First-principles data

When the gold niobium telluride AuNb2Te4 (space group P3m1, trigonal) is calculated with r²SCAN+rVV10, the nearest-neighbour Au–Te distance is 2.59 Å and the nearest-neighbour Nb–Te distance is 2.78 Å.

When LaMnCoP2 (space group I-4m2) is calculated with DFT (r2SCAN), the nearest-neighbour Co–P distance is 2.29 Å, the nearest-neighbour Mn–P distance is 2.29 Å and the nearest-neighbour La–P distance is 3.16 Å.

When the potassium thallium palladium fluoride KTl2PdF6 (space group P21/c, monoclinic) is calculated with DFT (r2SCAN), the nearest-neighbour Pd–F distance is 1.95 Å, the nearest-neighbour K–F distance is 2.56 Å and the nearest-neighbour Tl–F distance is 2.60 Å.

We ran DFT (r2SCAN) on Hf12TiN7 (space group R-3) and found that its nearest-neighbour Hf–N distance is 2.19 Å and its nearest-neighbour Ti–N distance is 2.20 Å.

When Ag2SbBS4 (space group Pmn21) is calculated with DFT (r2SCAN), the nearest-neighbour B–S distance is 1.90 Å, the nearest-neighbour Sb–S distance is 2.48 Å and the nearest-neighbour Ag–S distance is 2.51 Å.

When MgPtZn4 (space group P6/mmm) is calculated with DFT (r2SCAN), the closest Zn–Zn contact distance is 2.50 Å and the nearest-neighbour Mg–Pt distance is 2.70 Å.

When Sr3Pd3Ga2 intermetallic (space group Cmcm, orthorhombic) is calculated with DFT (r2SCAN), the nearest-neighbour Pd–Ga distance is 2.56 Å and the nearest-neighbour Sr–Pd distance is 3.04 Å.

When YCoIn4Ga (space group P4/mmm) is calculated with DFT (r2SCAN), the nearest-neighbour Co–In distance is 2.66 Å and the nearest-neighbour Y–Ga distance is 3.16 Å.

We ran DFT (r2SCAN) on ZrTi5C3 (space group C2/m) and found that its nearest-neighbour Ti–C distance is 2.09 Å and its nearest-neighbour Zr–C distance is 2.21 Å.

We ran DFT (r2SCAN) on Sr2IrAu3Ga4 (space group P-4m2) and found that its nearest-neighbour Au–Ga distance is 2.55 Å, its nearest-neighbour Ir–Ga distance is 2.55 Å and its nearest-neighbour Sr–Au distance is 3.30 Å.

When BiSb2Se4 (space group Cmcm, orthorhombic) is calculated with r²SCAN+rVV10, the nearest-neighbour Sb–Se distance is 2.78 Å and the nearest-neighbour Bi–Se distance is 2.82 Å.

We ran DFT (r2SCAN) on Ti3ZnIn2 (space group P4/mmm) and found that its nearest-neighbour Ti–Zn distance is 2.77 Å, its closest In–In contact distance is 2.94 Å and its closest Ti–Ti contact distance is 2.94 Å.

When SrAuSn3 intermetallic (space group Cmmm, orthorhombic) is calculated with DFT (r2SCAN), the nearest-neighbour Au–Sn distance is 2.65 Å and the nearest-neighbour Sr–Sn distance is 3.58 Å.

We ran DFT (r2SCAN) on the sodium lithium gold selenide Na2LiAuSe2 (space group Ibam, orthorhombic) and found that its nearest-neighbour Au–Se distance is 2.45 Å, its nearest-neighbour Li–Se distance is 2.66 Å and its nearest-neighbour Na–Se distance is 2.88 Å.

When Sc4In3Ga intermetallic (space group P4/mmm, tetragonal) is calculated with DFT (r2SCAN), the nearest-neighbour Sc–Ga distance is 2.93 Å and the nearest-neighbour Sc–In distance is 3.13 Å.

We ran DFT (r2SCAN) on ScMoAl intermetallic (space group Amm2, orthorhombic) and found that its closest Mo–Mo contact distance is 2.54 Å, its nearest-neighbour Mo–Al distance is 2.60 Å and its nearest-neighbour Sc–Al distance is 3.00 Å.

We ran DFT (r2SCAN) on BaIn3Ge (space group I4mm) and found that its nearest-neighbour In–Ge distance is 2.70 Å and its nearest-neighbour Ba–In distance is 3.70 Å.

When the rubidium copper cobalt chloride RbCuCoCl5 (space group P1, triclinic) is calculated with r²SCAN+U+rVV10, the nearest-neighbour Co–Cl distance is 2.25 Å, the nearest-neighbour Cu–Cl distance is 2.27 Å and the nearest-neighbour Rb–Cl distance is 3.23 Å.

When the hafnium iron aluminum germanide Hf3FeAl3Ge2 (space group P-62m, hexagonal) is calculated with DFT (r2SCAN), the nearest-neighbour Fe–Al distance is 2.49 Å, the nearest-neighbour Hf–Fe distance is 2.60 Å and the nearest-neighbour Al–Ge distance is 2.61 Å.

We ran DFT (r2SCAN) on MnRhPdCu (space group Pma2) and found that its nearest-neighbour Rh–Cu distance is 2.57 Å, its nearest-neighbour Mn–Rh distance is 2.58 Å and its nearest-neighbour Pd–Cu distance is 2.58 Å.

When CaGe2NbO7 (space group C2, monoclinic) is calculated with DFT (r2SCAN), the nearest-neighbour Ge–O distance is 1.73 Å, the nearest-neighbour Nb–O distance is 1.99 Å and the nearest-neighbour Ca–O distance is 2.28 Å.

When La2Ag3InGa4 intermetallic (space group P-4m2, tetragonal) is calculated with DFT (r2SCAN), the nearest-neighbour Ag–Ga distance is 2.52 Å, the nearest-neighbour In–Ga distance is 2.74 Å and the nearest-neighbour La–Ga distance is 3.37 Å.

We ran r²SCAN+rVV10 on Sn(SCN)2 (space group P-1) and found that its nearest-neighbour C–N distance is 1.17 Å, its nearest-neighbour C–S distance is 1.62 Å and its nearest-neighbour Sn–N distance is 2.18 Å.

When NbRhIn intermetallic (space group Immm, orthorhombic) is calculated with DFT (r2SCAN), the closest Nb–Nb contact distance is 2.56 Å and the nearest-neighbour Rh–In distance is 2.66 Å.